Computed values

DD-r2SCAN predicts that Ca on Hf's site next to a vacancy of O in monoclinic HfO2 (P21/c) (on the O site with 3 Hf neighbours at a mean 2.08 Å, net spin 0 μB at charge +2 and 1 μB at charge +1, in a metastable form at charge +1) (remark: one charge is never the lowest (negative U); the host also self-traps holes; such barriers missed their lab check, and real ones can be far lower) has a ΔEb for hole capture, q = +1 (classical, from potential energy curves along the configuration coordinate) of 2.17 eV and a Marcus barrier for hole capture in charge state +1 of 1.98 eV. r2SCAN+rVV10 on r2SCAN geometries predicts that (10-10) cleavage through a layer of substitutional Y on Ga sites in gallium(III) nitride (GaN) (P63mc) (wurtzite, 1.51 Y atoms/nm² (1 per 4 primitive surface cells), charge-neutral supercell, cleaved across an interlayer spacing of 1.84 Å, both faces terminated by Ga and N) (remark: not checked against measurements) has a change in relaxed cleavage energy per yttrium atom (energy of segregation from the crystal to the cleaved surface, negative means embrittlement) of -1.48 eV, a change in relaxed work of separation ΔW_sep/W_sep,0 relative to the pure crystal of -8.7 % and a relaxed work of separation W_sep (both surfaces combined) of 3.77 J/m^2. HSE06 hybrid DFT predicts that B on C's site next to a vacancy of Si in 4H-SiC (P63mc) (on the hexagonal site of Si and the quasi-cubic site of C, net spin 0 μB at charge +3 and 1 μB at charge +2) (remark: it has rearranged away from the named sites; the spin is unsure; may be a broken-symmetry spin state; one charge is never the lowest (negative U); such values missed their lab check) has a 0 K emission peak width (FWHM) for capture of a CBM electron by the +3 charge state of 0.33 eV. LAK on r2SCAN geometries predicts that an O atom (bonded to 3 Ga; 3.44 Å from the defect) at an O vacancy holding one H (charge -1; as H on metal; the missing O was bonded to 1 In and 2 Ga; nearest metals Ga at 1.6 Å, Ga at 2.0 Å, In at 2.2 Å, Ga at 3.3 Å and Ga at 3.3 Å) in amorphous indium-gallium oxide (1:5 In:Ga) (remark: such values missed their lab check; a learned potential made the glass; metals trap two of the electrons, and in HSE06 such forms are almost never as stable as charge +1) has a ¹⁷O QCC (C_Q) of 5.69 MHz. ωB97M-V/SMD//B3LYP-D4 predicts that the second intermediate in the aqueous cleavage of the Si-Si bond of SiH(NH2)2-SiH3 (a cluster model of silicon-rich nitride) by water (3 further explicit waters, in pure water, associative path; at this point: adduct) has a Wiberg bond index of the Si–Si bond to the leaving group of 0.92, an IAO charge on the central Si atom of 1.14 e, an IAO charge on the leaving Si of 0.30 e and a Wiberg bond index (WBI) for the new Si-O bond of 0.79. r2SCAN-D4//rev-vdW-DF2 gives solid Fe2(C2H4OSe2)(CO)6 (C2H4OSe2 has SMILES [Se-]COC[Se-]) (molecular crystal, space group P21, 2 formula units per primitive cell, an ordered model of a disordered crystal) (remark: the same calculation in rev-vdW-DF2 missed its lab check on differences between like compounds) a static sublimation energy without vibrational contributions of 104.3 kJ mol⁻¹, a molar sublimation enthalpy Δ_subH_m(298 K) of 99.3 kJ mol⁻¹ and a D4 contribution to ΔE_sub (static) of 63.0 kJ mol⁻¹. r2SCAN meta-GGA gives Sb-site-doped AlSb (F-43m) with 5.4×10²⁰ Te atoms per cm³ (3.12% of that sublattice) (neutral dopant superlattice, r2SCAN+rVV10 cell parameters of the undoped host) (remark: not checked against measurements) a Δ_SOC(EF − EC) for the undoped host with rigid bands at the same electron concentration n of -0.002 eV. HSE06 hybrid DFT predicts that a Be_Al center in corundum (aluminium oxide) (M_tot = 1 μ_B at q = 0, M_tot = 0 μ_B at q = -1) (remark: from an extrapolated curve; such values missed their lab check) has an E_rel (q = 0, from the q = -1 geometry) of 1.22 eV and a SHR in charge state 0, from the geometry of charge state -1 of 18.